Simulation summary

When a sheet of antimony is calculated with DFT (r2SCAN) (remark: doubtful: it relaxed to a cell whose proportions differ from the given one's by over 8%), the average in-plane Young's modulus Y_2D is 25.43 N/m and the frequency of the highest optical mode at Γ in the computed cell is 176.2 cm^-1.

When orthorhombic MgFeO₂ (space group Pmmm) (biaxial ε_∥ = +1%, (001) plane) is calculated with DFT (PBEsol), the theoretical band gap is 0.0 eV.

When a sheet of tungsten ditelluride is calculated with DFT (r2SCAN), the theoretical band gap is 1.1 eV.

We ran PBEsol+D3(BJ)-ATM on LiZrNbAg (space group Pmm2) (-1% biaxial strain in the (100) plane) and found that its density of states N(E) averaged over approximately E_F ± 0.2 eV is 0.824 states/eV per atom and its mean biaxial stress (tension positive) is -2.041 GPa.